Calculated properties

crystal; symmetry; method; V/N [Å^3/atom]
Ru₃NbTa₂GeSi₂; Amm2; PET-MAD-S 1.6 (machine-learned potential); 14.8